According to rev-vdW-DF2, an ordered monolayer of the phosphonic acid C6H7O3P (R-PO(OH)2 → RPO3* + H2, R = phenyl) on clean copper (111) surface (5.21 molecules per nm², 2 per cell) (remark: not checked against measurements; includes a rearrangement of the surface; without spin, though the layer may be magnetic) has a monolayer formation energy per molecule from the uncoated substrate and the vapor (negative values favorable) of -0.17 eV and a ΔE_rxn per unit area (vs uncoated surface + gas, negative if exothermic) of -0.9 eV/nm².
According to BEEF-vdW on rev-vdW-DF2 geometries, an ordered monolayer of the phosphonic acid C8H19O3P (R-PO(OH)2 → RPO3H* + H*, R = octyl, H* on a surface anion) on unmodified HfO2(001) in the monoclinic phase (3.79 molecules per nm², 1 per cell) (remark: not checked against measurements) has a monolayer formation energy per molecule from the uncoated substrate and the vapor (negative values favorable) of -3.02 eV.